First-principles data

La5Al12 (Immm) / r²SCAN / total magnetic moment per atom: 0.00 μB/atom
HfWRu (P3m1) / r²SCAN / mass per unit volume: 15.54 g/cm3 / energy relative to competing phases: 159 meV/atom / atomisation energy per atom: 7.29 eV/atom / electronic density of states at the Fermi level N(E_F): 0.23 per eV per atom
Hf2SiN4 (Pmma) / r²SCAN / computed band gap: 0.00 eV
NiTi6N7(401) surface (C2/m) / r²SCAN / γ_surf: 1.37 J/m2
Y2IrGe2 (C2/m) / r²SCAN / formation enthalpy: -1.02 eV/atom
LaBiFe4O9 (Pmc21) / r²SCAN+U / maximum local moment m_max: 3.92 μB / saturation magnetization: 0.00 T / energy change from FM to the most stable non-FM ordering: -210.2 meV per magnetic atom
Th2BeSi3 (Fmmm) / r²SCAN / volume per atom: 19.7 Å3/atom
LiZn2InTe4(103) surface (I-4) / r²SCAN / γ_surf: 0.39 J/m2